Calculated properties

## ordered MgTe<sub>0.25</sub>Se<sub>0.75</sub> (P-43m), (110) surface
r²SCAN+rVV10 results
surface energy γ: 0.56 J/m²

## L12 ScPt3 (Pm-3m)
r²SCAN with the RPA's correction results
RPA-corrected average energy of a set of vacancies: 2.12 eV

## rock-salt ScSb (Fm-3m), non-spin-polarized
r2SCAN results
density ρ: 5.44 g cm⁻³
E<sub>coh</sub>: 4.41 eV/atom
density of states at the Fermi energy: 0.144 per eV per atom
expt.: ScSb (Fm-3m): cohesive energy = 774 kJ/mol (heats of formation)

## KGd(CO3)2 (C2/c)
r²SCAN+rVV10 results
density ρ: 4.02 g cm⁻³
E<sub>compound</sub> − E<sub>competing</sub> phases: -44 meV/atom
E<sub>coh</sub>: 6.11 eV/atom

## MnFeSi<sub>2</sub> (P2<sub>1</sub>), (010) surface
PET-MAD, on structures that it relaxed and DFT didn't results
remark: on the MnSi side of (010), nearest to Fe and Mn
machine-learned force field (MLFF) energy of side-by-side NH<sub>3</sub> dissociation products at MLFF-optimized geometries: -0.75 eV

## calcium fluosilicate (CaSiF₆) (R3̄)
r²SCAN+rVV10 results
calculated energy band gap: 8.83 eV

## MgTe (Fm-3m)
r²SCAN+rVV10 results
ΔH<sub>f</sub>: -0.99 eV/atom
expt.: MgTe (phase not stated): formation enthalpy = -50 kcal/mol (298 K)

## Nb<sub>2</sub>SeF<sub>14</sub> (P2<sub>1</sub>/c), (001) surface
r²SCAN+rVV10 results
surface energy γ: 0.14 J/m²